Formula  Symmetry  Case  Method  Result
GaSbO$_{4}$  Cmmm, #65  temperature: 300  r2SCAN meta-GGA  largest principal value of the r2SCAN BTE lattice thermal conductivity tensor at 300 K 44.62 W m⁻¹ K⁻¹; κ$_{L}$ (avg., isotopically pure, 300 K, r2SCAN-BTE) 33.53 W m⁻¹ K⁻¹; r2SCAN BTE 4ph share of heat-carrying phonon scattering at T = 300 K 4.1 %; phonon mean free path at 50% cumulative lattice thermal conductivity at 300 K (BTE, r2SCAN) 60.5 nm; phononic thermal conductivity κ$_{ph}$ parallel to the crystallographic a axis at 300 K from the BTE at the r2SCAN level 18.87 W m⁻¹ K⁻¹; b-axis κ$_{l}$ at T = 300 K obtained by solving the BTE with the r²SCAN functional 35.82 W m⁻¹ K⁻¹
Ba$_{2}$SbI  R$\bar{3}$m, #166  -  r2SCAN+rVV10  atomic volume 45 Å^3/atom
PbGeO$_{4}$  I4$_{1}$/a, #88  -  r2SCAN meta-GGA  mass density 8.42 g/cm³; E$_{compound}$ − E$_{competing}$ phases 79 meV/atom; crystal binding energy relative to isolated atoms 4.34 eV/atom
Li$_{2}$In$_{3}$AlGe$_{2}$Sb$_{2}$  C2, #5  -  r2SCAN meta-GGA  atomic volume 25 Å^3/atom
PrNi$_{2}$B$_{2}$C  I4/mmm, #139  -  r2SCAN meta-GGA  mass density 7.08 g/cm³; E$_{compound}$ − E$_{competing}$ phases -20 meV/atom; N(E$_{F}$) 0.35 per eV per atom
Rb$_{2}$Te$_{2}$  P6$_{3}$/mmc, #194  -  r2SCAN+rVV10 with independent particles and HSE06's gap, where absorption reaches 1 per μm  photon energy at which the absorption coefficient reaches 1 μm⁻¹ 1.62 eV
Cs$_{2}$GeCl$_{2}$F$_{2}$(100) surface  Fmm2, #42  -  r2SCAN+rVV10  surface energy 0.2 J/m²
NaLaHg$_{2}$Ti$_{4}$O$_{12}$  Imm2, #44  non-spin-polarized  r2SCANh  atomic volume 11 Å^3/atom
half-Heusler ZrCoBi  -  temperature: 900, bands: hse06, carriers: holes, doping: 19  AMSET without the carriers' screening of phonons (r2SCAN's bands fitted to HSE06's, with spin-orbit coupling)  p-type Seebeck coefficient S (10¹⁹ cm⁻³, 900 K, AMSET) 535 uV/K; maximum p-type power factor at 900 K from AMSET 58.1 μW/(cm K²); maximum p-type power factor along the best axis at 900 K from AMSET 58.1 μW/(cm K²); best-to-worst-axis S²σ ratio at 900 K from AMSET, at the hole concentration that maximises the best-axis S²σ 1.0; figure of merit zT at 900 K and optimal hole doping, using an assumed value of κ$_{l}$ 1.75
WAs$_{2}$  C2/m, #12  -  r2SCAN+rVV10  ΔE$_{f}$ -0.1 eV/atom
MgZnO$_{2}$  R$\bar{3}$m, #166  temperature: 300, grain: 20  r2SCAN meta-GGA  largest principal value of the r2SCAN BTE lattice thermal conductivity tensor at 300 K 12.34 W m⁻¹ K⁻¹; κ$_{L}$ (avg., isotopically pure, 300 K, r2SCAN-BTE) 11.87 W m⁻¹ K⁻¹; r2SCAN BTE 4ph share of heat-carrying phonon scattering at T = 300 K 10.3 %; phonon mean free path at 50% cumulative lattice thermal conductivity at 300 K (BTE, r2SCAN) 17.3 nm; phononic thermal conductivity κ$_{ph}$ parallel to the crystallographic a axis at 300 K from the BTE at the r2SCAN level 12.34 W m⁻¹ K⁻¹; b-axis κ$_{l}$ at T = 300 K obtained by solving the BTE with the r²SCAN functional 12.34 W m⁻¹ K⁻¹
BiSb3O6  P21  -  Meep, on r2SCAN+rVV10 with the gap of HSE06  wire-grid polarizer extinction ratio at 193 nm 38.3 dB; transmission of the wire grid at 193 nm 26 %
Sc$_{2}$Ti$_{2}$O$_{7}$  C2/m, #12  -  HSE06 hybrid DFT  calculated direct band gap 4.49 eV; mass density 3.75 g/cm³
Zn$_{4}$In$_{5}$RhV$_{2}$O$_{18}$  C2/m, #12  -  HSE06 hybrid DFT  atomic volume 12 Å^3/atom
Ti$_{5}$Si$_{3}$C(10$\bar{1}$0) surface  P6$_{3}$/mcm, #193  -  r2SCAN meta-GGA  surface energy 2.1 J/m²
LiAlS2  I-42d  temperature: 300  Boltzmann equation in PET-MAD, on a structure that the potential relaxed and DFT didn't  off-diagonal share of the lattice thermal conductivity at 300 K in an MLIP-based BTE calculation 1.06 %; four-phonon scattering fraction for heat-carrying phonons at 300 K (BTE, MLIP) 11.0 %; Λ at κ$_{cum}$/κ$_{L}$ = 0.5 (MLP-based phonon BTE, 300 K) 113.4 nm; a-axis lattice thermal conductivity at 300 K (BTE, machine-learned potential) 17.97 W m⁻¹ K⁻¹; κ$_{ph}$,b (300 K, MLIP + BTE) 17.97 W m⁻¹ K⁻¹; phonon thermal conductivity along the c axis at 300 K from the BTE with an ML potential 23.27 W m⁻¹ K⁻¹